First-principles data

compound & case & method & remark & result \\
\hline
amorphous WO$_{3}$ with an OH density of 4.1 nm⁻², as a model of native W oxide & reaction O-[C6H11]* + MoO2Cl2 → O-MoOCl2(O[C6H11])* at a full inhibitor layer of 3-hexyne (bound by hexyne + H* → C6H11*; 2.7 per nm²), lateral cell area: 1.46 nm² & rev-vdW-DF2//r²SCAN+rVV10 & not checked against measurements; a surface atom is drawn up, over an unknown barrier; from a constrained structure, not a true saddle; its electronic state is in doubt; one patch of a glass that a learned potential made & ΔE$_{TS}$ (vs. separated reactants) 2.39 eV; surface reaction barrier starting from the adsorbed state 2.83 eV \\
a-HfO$_{2}$ (6.7 OH/nm²) & reaction O-H* + Si(nPr)Cl3 → O-Si(nPr)Cl2* + HCl (Si(nPr)Cl3 = trichloro(propyl)silane), lateral cell area: 1.19 nm² & HSE06-D3(BJ)//r²SCAN+rVV10 & not checked against measurements; one patch of a glass that a learned potential made; other bonds change too & final-state energy with products adsorbed, relative to reactants at infinite separation -1.37 eV; reaction energy between isolated reactants and isolated products -1.05 eV; E$_{des}$ of the gaseous product 0.33 eV \\
α-cristobalite SiO2(101) with 4.9 single silanols per nm² & MoCl5 adsorbed on a full inhibitor layer of (dimethylamino)trimethylsilane (bound by SiMe3(NMe2) + H* → SiC3H9* + C2H7N; 2.5 per nm²), 1.63 nm² cell, gas at 10 Pa & transition-state theory on rev-vdW-DF2//r²SCAN+rVV10 & not checked against measurements; with estimated vibrations & base-10 logarithm of the equilibrium fractional coverage of the intact adsorbate at 400 °C, without reactions -10.4 \\
bare Ru(0001) slab & reaction C5H7N2* + H2O → IMe + OH* at a full inhibitor layer of 1,3-dimethylimidazol-2-ylidene (bound by IMe → C5H7N2* + ½ H2; 3.8 per nm²), lateral cell area: 1.57 nm² & rev-vdW-DF2//r²SCAN+rVV10 & r2SCAN+rVV10 missed its lab check on layers' densities and losses & surface reaction barrier starting from the adsorbed state 1.38 eV; ΔE$_{TS}$ (vs. separated reactants) 0.93 eV; final-state energy with products adsorbed, relative to reactants at infinite separation 0.39 eV; reaction energy between isolated reactants and isolated products 1.93 eV; reaction energy from the separated reactants to the separated products, with the surface annealed 1.29 eV; E$_{des}$ of the gaseous product 1.54 eV \\
bare Cu(111) slab & reaction Si(OH)(OtBu)3 → C12H27O4Si* + H* (by C-H scission; Si(OH)(OtBu)3 = tris(tert-butoxy)(hydroxy)silane), lateral cell area: 1.48 nm² & r²SCAN+rVV10 & - & net Bader charge of the reacting Cu atom at the TS 0.18 e; net Bader charge of the reacting C atom at the TS -0.17 e; net Bader charge of the reacting H atom at the TS -0.12 e \\
bare NiAl(110) & bis(ethylcyclopentadienyl)ruthenium adsorbed, 0.92 nm² cell, gas at 10 Pa & transition-state theory on rev-vdW-DF2//r²SCAN+rVV10 & not checked against measurements; crowded by its periodic images & base-10 logarithm of the equilibrium fractional coverage of the intact adsorbate at 250 °C, without reactions -5.3 \\
bare Pt(111) slab & reaction C4H9S* → C4H8 + SH* at a full inhibitor layer of butanethiol (bound by BuSH → C4H9S* + ½ H2; 5.4 per nm²), lateral cell area: 1.67 nm² & r²SCAN+rVV10 & the reference surface relaxed to a lower form & minimum possible magnitude of the transition state's imaginary frequency 678 cm-1 \\
bare Mo(110) & reaction Al(iBu)3 → C12H26Al* + H* (by C-H scission; Al(iBu)3 = triisobutylaluminium) at a full inhibitor layer of butanethiol (bound by BuSH → C4H9S* + ½ H2; 5.9 per nm²), less one molecule per cell,, 1.54 nm² cell & rev-vdW-DF2//r²SCAN+rVV10 & not checked against measurements & final-state energy with products adsorbed, relative to reactants at infinite separation 0.29 eV \\
Si(100)-(2×1), with one Cl on each dimer atom versus amorphous SiO2 with 4.1 OH per nm² & initial uptake of SnCl4 with no inhibitor, precursor at 10 Pa & transition-state theory on rev-vdW-DF2//r²SCAN+rVV10 (no better than guessing on published processes) & this method missed its lab check on sticking probabilities; first steps on ideal surfaces, not a film's selectivity; one patch of a glass that a learned potential made; the limits are for a further step that takes 1 s or no time; the slab has a lower form; this approach missed its lab check on selectivity; uptake on Cl-terminated Si is rough; uptake on SiO2 may be too low & log10 relative uptake rate (Cl-terminated Si vs. SiO$_{2}$, 250 °C, lower limit) -22.5; log10 relative uptake rate (Cl-terminated Si vs. SiO$_{2}$, 400 °C, lower limit) -20.2; log10 relative uptake rate (Cl-terminated Si vs. SiO$_{2}$, 550 °C, lower limit) -18.7; high end of the range of log10(rate of uptake on Si with Cl termination / rate on SiO$_{2}$) at 250 °C -13.1; high end of the range of log10(rate of uptake on Si with Cl termination / rate on SiO$_{2}$) at 400 °C -9.9; high end of the range of log10(rate of uptake on Si with Cl termination / rate on SiO$_{2}$) at 550 °C -7.9 \\
clean amorphous Al$_{2}$O$_{3}$ & reaction [C6H5N]H* + Ru(EtCp)2 → [C6H5N]Ru(EtCp)* + EtCpH (Ru(EtCp)2 = bis(ethylcyclopentadienyl)ruthenium) at a full inhibitor layer of aniline (bound by aniline → C6H6N* + H*; 2.7 per nm²), lateral cell area: 1.11 nm² & rev-vdW-DF2//r²SCAN+rVV10 & not checked against measurements; an unconfirmed saddle; one patch of a glass that a learned potential made & ΔE$_{TS}$ (vs. separated reactants) 2.60 eV; surface reaction barrier starting from the adsorbed state 3.78 eV \\
bare W(110) slab & reaction HfCp(NMe2)3 → Hf(C5H5)(NMe2)2* + NMe2* (HfCp(NMe2)3 = (cyclopentadienyl)tris(dimethylamido)hafnium) at a full inhibitor layer of butanethiol (bound by BuSH → C4H9S* + ½ H2; 6.1 per nm²), lateral cell area: 1.48 nm² & r²SCAN+rVV10 & not checked against measurements; from a constrained structure, not a true saddle & ΔE$_{TS}$ (vs. separated reactants) 8.99 eV; surface reaction barrier starting from the adsorbed state 9.53 eV; TS energy on the inhibited surface relative to that on the uninhibited surface, each at its best site 11.96 eV \\
wurtzite CoO(0001) with 5.7 bridging OH per nm² (a model of cobalt's native oxide), carrying the product of Ru(dmbd)(CO)3 → Ru(dmbd)(CO)2* + CO & reaction Ru(dmbd)(CO)2* + H2 → Ru(dmbd)(CO)2(H2) (which leaves the surface), 1.40 nm² cell, gas at 10 Pa & transition-state theory on rev-vdW-DF2//r²SCAN+rVV10 & not checked against measurements; its electronic state is in doubt; other bonds change too; this method nearly closes the oxide's gap & log10 of the site-normalised net rate (s⁻¹) at 150 °C, parallel reactions not considered -8.8; log10 of the site-normalised net rate (s⁻¹) at 250 °C, parallel reactions not considered -6.5; log10 of the site-normalised net rate (s⁻¹) at 350 °C, parallel reactions not considered -4.9; log10 of the site-normalised net rate (s⁻¹) at 450 °C, parallel reactions not considered -3.7 \\
pristine (100) surface of TiN & dicarbonyl(cyclopentadienyl)(ethyl)ruthenium adsorbed on a full inhibitor layer of acetylacetone (enol) (bound by Hacac → C5H7O2* + ½ H2; 3.4 per nm²), lateral cell area: 1.78 nm² & r²SCAN+rVV10 & not checked against measurements; its electronic state is in doubt & molecular ΔE$_{ads}$ (negative for binding) -0.54 eV \\
clean CoSi$_{2}$(111) terminated by a Si-Co-Si trilayer & reaction MoCl5 → MoCl4* + Cl* at a full inhibitor layer of butanethiol (bound by BuSH → C4H9S* + H*; 3.6 per nm²), 1.10 nm² surface unit cell, gas-phase pressure of 10 Pa & transition-state theory on r²SCAN+rVV10 & not checked against measurements; a product has no bond to the surface, and might desorb; each molecule is taken to wait as the bound ion; from a constrained structure, not a true saddle; with estimated vibrations & lg(k$_{rev}$/s⁻¹), T = 400 °C 11.1 \\
amorphous MoO3 with 4.1 OH per nm² (a model of molybdenum's native oxide), carrying the product of O-H* + Ru(tmm)(CO)3 → O-Ru(CO)3(tmm·H)* & reaction Ru(CO)3(tmm·H)* + H2 → RuH(CO)3* + tmm·H2, lateral cell area: 1.46 nm² & rev-vdW-DF2//r²SCAN+rVV10 & not checked against measurements; one patch of a glass that a learned potential made & surface reaction barrier starting from the adsorbed state 1.43 eV; ΔE$_{TS}$ (vs. separated reactants) 1.20 eV; final-state energy with products adsorbed, relative to reactants at infinite separation -0.33 eV; reaction energy between isolated reactants and isolated products 0.39 eV; E$_{des}$ of the gaseous product 0.72 eV \\
Si(110), with one H on each top Si atom & reaction Si-H* + RuCp2 → Si-Ru(C5H5)* + CpH (RuCp2 = bis(cyclopentadienyl)ruthenium), 1.25 nm² cell & optB88-vdW//r²SCAN+rVV10 & not checked against measurements; other bonds change too & reaction energy between isolated reactants and isolated products 0.92 eV \\
AlN(0001), with NH2 on three in four of the top Al atoms and NH3 on the rest, carrying the product of N-H* + Ru(acac)3 → N-Ru(acac)2* + Hacac & reaction Ru(acac)2* + H2 → RuH(acac)* + Hacac, lateral cell area: 1.00 nm² & r²SCAN+rVV10 & not checked against measurements; the polar slab has an unscreened field; the precursor's own reaction is doubtful & reaction energy between isolated reactants and isolated products 0.50 eV \\
model Ru native oxide: disordered RuO$_{2}$ overlayer on Ru(0001), 3.8 OH per nm² & reaction CoCp2 → C10H9Co* + H* (by C-H scission, and then H2O leaves to the gas, taking the surface's OH with it; CoCp2 = bis(cyclopentadienyl)cobalt), 1.57 nm² surface unit cell, gas-phase pressure of 10 Pa & transition-state theory on rev-vdW-DF2//r²SCAN+rVV10 & this method missed its lab check on sticking probabilities; crowded by its periodic images; its electronic state is in doubt; one patch of a glass that a learned potential made; the adsorbed molecule is an ion & k$_{B}$ T² d ln k/dT for the reaction from the adsorbed state at 250 °C 1.24 eV; log10 of the rate constant from the adsorbed state in s⁻¹ at 250 °C 0.2 \\
amorphous Ta2O5 with 4.7 OH per nm², carrying the product of O-H* + Ru(acac)3 → O-Ru(acac)2* + Hacac & H2 adsorbed, 1.27 nm² surface unit cell, gas-phase pressure of 10 Pa & transition-state theory on optB88-vdW//r²SCAN+rVV10 & not checked against measurements; a structure isn't fully relaxed; one patch of a glass that a learned potential made; the slab has a lower form & base-10 logarithm of the equilibrium fractional coverage of the intact adsorbate at 250 °C, without reactions -5.0 \\
amorphous Si$_{3}$N$_{4}$ surface with 4.3 NH$_{2}$ nm⁻² and 4.3 NH nm⁻² & reaction N-H* + HfCl4 → N-HfCl3* + HCl at a full inhibitor layer of (3-aminopropyl)triethoxysilane (bound by APTES → SiC9H22NO3* + H*; 1.7 per nm²), 1.16 nm² surface unit cell, gas-phase pressure of 10 Pa & transition-state theory on optB88-vdW//r²SCAN+rVV10 & not checked against measurements; its edge-sharing tetrahedra may be unusually reactive; one patch of a glass that a learned potential made; other bonds change too; the reference layer relaxed to a lower form; the slab has a lower form; with estimated vibrations & lg(k$_{rev}$/s⁻¹), T = 250 °C 9.2; E$_{a}$,des of the gaseous product at 250 °C (Arrhenius) 0.80 eV; decadic logarithm of the rate constant for release of the gaseous product from the surface in s⁻¹ at 250 °C 8.0 \\
distorted bare cubic TaN(100) surface & reaction Ru(chd)(CO)3 → C9H7O3Ru* + H* (by C-H scission, on the surface's metal atoms; Ru(chd)(CO)3 = tricarbonyl(1,3-cyclohexadiene)ruthenium), 1.54 nm² surface unit cell, gas-phase pressure of 10 Pa & transition-state theory on rev-vdW-DF2//r²SCAN+rVV10 & this method missed its lab check on sticking probabilities; a structure isn't fully relaxed; its electronic state is in doubt; other bonds change too; the ideal slab's distortion is peculiar to this cell & k$_{B}$ T² d ln k/dT for the reaction from the adsorbed state at 250 °C 1.11 eV; log10 of the rate constant from the adsorbed state in s⁻¹ at 250 °C 2.5; lg(k$_{rev}$/s⁻¹), T = 250 °C 3.5; log10 γ (γ = reaction probability per collision) at 250 °C 0.0 \\
clean NiSi(010) facet (space group No. 62 in the Pnma setting, shortest lattice vector b) & reaction MoO2Cl2 → MoO2Cl* + Cl*, 1.13 nm² surface unit cell, gas-phase pressure of 10 Pa & transition-state theory on r²SCAN+rVV10 & this method missed its lab check on sticking probabilities; a higher saddle may lie on the way; a structure isn't fully relaxed; includes a rearrangement of the surface; its electronic state is in doubt; the adsorbed molecule has a nearly broken bond; the path was followed in a higher electronic state; the product can fall back, so it assumes a further step that takes 1 s; the saddle may be that of another motion; the slab has a lower form & log10 of the site-normalised net rate (s⁻¹) at 150 °C, parallel reactions not considered -7.4; log10 of the site-normalised net rate (s⁻¹) at 250 °C, parallel reactions not considered -3.7; log10 of the site-normalised net rate (s⁻¹) at 350 °C, parallel reactions not considered -2.5; log10 of the site-normalised net rate (s⁻¹) at 450 °C, parallel reactions not considered -2.1 \\
hydroxylated w-ZnO(0001) with 5.6 bridging OH nm⁻² & reaction MoCl5 → MoCl3* + Cl* + Cl* (in which further bonds part too), lateral cell area: 1.08 nm² & optB88-vdW//r²SCAN+rVV10 & not checked against measurements; other bonds change too; the polar slab has an unscreened field & reaction energy with the products still adsorbed and the surface annealed, referenced to the separated reactants -5.52 eV \\